DFT results

delafossite CuScO2 in R-3m | DFT-r2SCAN | formation energy -2.6 eV per atom
Nb3N2 in C2/c, #15 | DFT-r2SCAN | magnetic moment 0.0 μB per atom